Calculated properties

hybrid DFT (HSE06) run on triclinic (AsH3)(H2S)3(As4S4)4 in P1 finished: theoretical smallest direct gap = 2.77 eV
DFT (r2SCAN) run on monoclinic CdSc4Hf(AsO4)6 in Cm finished: formation energy from the elements = -2.31 eV per atom
DFT (r2SCAN) run on BaYCuS3 in Cmcm finished: average volume per atom = 23.1 Å³ per atom
hybrid DFT (HSE06) run on orthorhombic dicalcium ruthenate in Pbca finished: theoretical smallest direct gap = 2.08 eV
the study of a defect (r2SCAN, against HSE06's band edges) run on LiTiRhGe in F-43m, interstitial H finished: ΔE_f of the defect at midgap under optimal growth conditions for its formation = 1.87 eV, formation energy of H_i⁺ at the VBM = 0.93 eV
hybrid DFT (HSE06) run on Sr2ThGe4O12 in P4/nbm finished: theoretical smallest direct gap = 5.23 eV, theoretical E_gap with SO coupling = 5.23 eV
DFT (r2SCAN) run on LuHf2Pt3Sn2Bi in C2221, (311) surface (remark: may be polar) finished: E_surf = 1.57 J m-2
DFT (r2SCAN) run on PbMgTeO6 in P321 finished: shear modulus μ = 61 GPa, Young's modulus = 158 GPa
DFT (r2SCAN) run on orthorhombic TaNiAl in Cmcm finished: shear modulus μ = 126 GPa, Young's modulus = 313 GPa
DFT (r2SCAN) run on Ti8O15 in C2/m finished: bulk modulus B_0 = 146 GPa
DFT (r2SCAN) run on Sr3IrO6 in R-3c, (01-12) surface (remark: may be polar) finished: E_surf = 1.12 J m-2
DFT (PBEsol) run on rhombohedral zirconium monoarsenide in R3m finished: mass per unit volume = 6.95 g/cm3, energy above the convex hull of competing phases = 35 meV/atom, total density of states (TDOS) at E_F = 0.25 per eV per atom